Simulation summary

Compound	Symmetry	Theory	Cell volume per atom [Å³ per atom]
Ba2MgWN4	Pmmn	r²SCAN	17.9